{"formula": "InAgTi₂O₆", "sg": "I4̄2m", "xc": "MS2", "mean electron effective mass [electron masses]": 0.37}
{"formula": "GaIn₂BP₄", "sg": "Pm", "xc": "vdW-DF-cx", "remark": "doubtful: the gap is so narrow that the bands may be inverted", "mean electron effective mass [electron masses]": 0.14}
{"formula": "Si₂GeO₆", "sg": "C222", "case": "at p = 20 GPa", "xc": "PBE+D2", "mean electron effective mass [electron masses]": 0.54}
{"formula": "BaCaTi2O6", "sg": "Amm2", "case": "-0.5% biaxial strain in the (001) plane", "xc": "r2SCAN", "mean electron effective mass [electron masses]": 0.71}
{"formula": "Ag₃AsSe₃", "sg": "R3c", "case": "(0001) biaxial strain, ε∥ = +1.5%, ε⊥ = 0", "xc": "PBEsol", "mean electron effective mass [electron masses]": 0.38}
{"formula": "ordered ZnGe₀.₅Si₀.₅N₂", "sg": "Pc", "case": "under uniaxial strain of -1% in the [001] direction", "xc": "PBE", "mean electron effective mass [electron masses]": 0.25}
{"formula": "ScH₂F", "sg": "P4/mmm", "xc": "PBE", "mean electron effective mass [electron masses]": 1.04}
{"formula": "STAS (Sr₃Al₃Si₂TaO₁₄)", "xc": "PBE", "mean electron effective mass [electron masses]": 1.32}
{"formula": "AlB₃N₄", "sg": "P4̄m2", "case": "(110)-plane biaxial strain: -1.5%", "xc": "r2SCAN", "mean electron effective mass [electron masses]": 0.45}
{"formula": "ordered Zn₂Ge₀.₅Si₀.₅O₄", "sg": "I4̄", "case": "under uniaxial strain of +3% in the [100] direction", "xc": "PBE", "mean electron effective mass [electron masses]": 0.29}
{"formula": "SnO", "sg": "Cmc2₁", "case": "at p = 0.5 GPa", "xc": "PBE+D3(BJ)", "mean electron effective mass [electron masses]": 0.26}
{"formula": "InAl₂BN₄", "sg": "Pm", "xc": "PBEsol", "mean electron effective mass [electron masses]": 0.29}
{"formula": "Cs₂AgYF₆", "sg": "Fm3̄m", "case": "using the Cs₂NaYF₆ cell parameters", "xc": "r2SCAN", "mean electron effective mass [electron masses]": 0.50}
{"formula": "ordered Ti₀.₂Zr₀.₈O₂", "sg": "I4/mmm", "xc": "PBEsol", "remark": "doubtful", "mean electron effective mass [electron masses]": 1.42}
{"formula": "NaPAsI", "sg": "P4mm", "xc": "r2SCAN+rVV10", "mean electron effective mass [electron masses]": 0.29}
{"formula": "Ge₂Sb₂STe₄", "sg": "R3m", "xc": "rev-vdW-DF2", "mean electron effective mass [electron masses]": 0.21}
{"formula": "α-CsSnBr₃", "xc": "PBE+D3(BJ)", "mean electron effective mass [electron masses]": 0.11}
{"formula": "Zn2SO4", "sg": "P2/c", "case": "-0.75% biaxial strain in the (001) plane", "xc": "LDA", "mean electron effective mass [electron masses]": 0.39}
{"formula": "Y₂NAs", "sg": "P3m1", "xc": "r2SCAN", "mean electron effective mass [electron masses]": 0.34}
{"formula": "SnWO₅", "sg": "Pm", "case": "under uniaxial strain of -3.6% in the [001] direction", "xc": "PBEsol", "mean electron effective mass [electron masses]": 0.57}
{"formula": "LiBiGe₂O₆", "sg": "P4/mmm", "xc": "r2SCAN", "mean electron effective mass [electron masses]": 0.24}
{"formula": "AlBNAs", "sg": "P6̄m2", "case": "(0001)-plane biaxial strain: -0.5%", "xc": "SCAN", "mean electron effective mass [electron masses]": 0.25}
{"formula": "sulvanite Cu3NbS4", "sg": "P-43m", "case": "+2% uniaxial strain along [001]", "xc": "PBEsol", "mean electron effective mass [electron masses]": 1.17}
{"formula": "In2PI", "sg": "R3m", "xc": "rev-vdW-DF2", "remark": "doubtful", "mean electron effective mass [electron masses]": 0.41}